DFT results

ligand-exchange pathway from SiHBr3 + BH3 to SiH2Br2 + BH2Br in the gas phase | ωB97X-D3(BJ) | length of the newly formed Si–H bond in the first product: 1.47 Å | BO_Mayer(Si–H) of the new bond in product 1: 0.95 | Hirshfeld charge q(Si) in the first product: 0.30 e | length of the new boron–bromine bond in the second reaction product: 1.89 Å | Mayer bond order of the second product's new boron–bromine bond: 1.34 | q_Hirshfeld(B) in product 2: 0.15 e